As3PS6 (space group Pm) by HSE06+D3(BJ) => computed smallest direct gap 1.405 eV, hole mass (harmonic mean over directions) 0.495 m_e